Simulation summary

Compound  Space group  Theory  Total magnetic moment per atom [μB per atom]
CaNb2Se4 (calcium niobium selenide)  Pbcm, #57  r2SCAN  0.00